DFT results

ZrSn2Se6 in P-3m1 by SG4 → hole effective mass (harmonic mean over directions) 0.267 m₀
MgCd2Zn3Te6 in Cm by HSE → calculated band gap 1.9 eV